Simulation summary

| crystal | theory | remark | result |
|---|---|---|---|
| melt-quenched amorphous Si21.6Ca11.8Mg5.9O60.8 | r2SCAN with HSE06's shift | a learned potential made the glass | calculated band gap energy by the Tauc method 6.284 eV; optical constant n at 633 nm 1.612 |
| melt-quenched amorphous GeTeSe (atomic ratio Ge:Te:Se = 39:40:21) | r2SCAN with HSE06's shift | a learned potential made the glass; this method failed a lab check: Tauc gap, between like materials | calculated band gap energy by the Tauc method 0.482 eV |
| melt-quenched amorphous GeTeS (atomic ratio Ge:Te:S = 20:12:68) | r2SCAN with HSE06's shift | a learned potential made the glass; this method failed a lab check: Tauc gap, between like materials | calculated band gap energy by the Tauc method 1.698 eV |
| amorphous Mg50Si50 oxynitride with 20% N | r2SCAN with HSE06's shift | a learned potential made the glass | calculated band gap energy by the Tauc method 5.177 eV; optical constant n at 633 nm 1.690 |
| melt-quenched amorphous Hf21.4Lu10.2Si3.5O65 | r2SCAN with HSE06's shift | a learned potential made the glass | calculated band gap energy by the Tauc method 5.571 eV; optical constant n at 633 nm 2.006 |
| amorphous As17Ge14Se69 | r2SCAN with HSE06's shift | a learned potential made the glass; this method failed a lab check: Tauc gap, between like materials | calculated band gap energy by the Tauc method 1.739 eV |
| amorphous As27In18Ge10Se45 | r2SCAN with HSE06's shift | a learned potential made the glass; this method failed a lab check: Tauc gap, between like materials | calculated band gap energy by the Tauc method 1.084 eV |
| melt-quenched amorphous Al24.8Zr13.7Si2.9O35.2N23.4 | r2SCAN with HSE06's shift | a learned potential made the glass | calculated band gap energy by the Tauc method 3.811 eV; optical constant n at 633 nm 2.106 |
| melt-quenched amorphous Ta12.6Ga12.3Ti8.3O66.7 | r2SCAN with HSE06's shift | a learned potential made the glass | calculated band gap energy by the Tauc method 4.459 eV; optical constant n at 633 nm 2.058 |
| melt-quenched amorphous GeSeS (atomic ratio Ge:Se:S = 28:38:34) | r2SCAN with HSE06's shift | a learned potential made the glass; this method failed a lab check: Tauc gap, between like materials | calculated band gap energy by the Tauc method 1.875 eV |
| melt-quenched amorphous Si20.1Al11.2Ca5.9O62.8 | r2SCAN with HSE06's shift | a learned potential made the glass | calculated band gap energy by the Tauc method 6.596 eV; optical constant n at 633 nm 1.554 |
| melt-quenched amorphous Si25.1B8Ca4.9O52.1N9.9 | r2SCAN with HSE06's shift | a learned potential made the glass | calculated band gap energy by the Tauc method 5.932 eV; optical constant n at 633 nm 1.599 |